At the HSE06 level, intermetallic YAu2 (space group No. 139) shows a calculated band gap of 0.00 eV.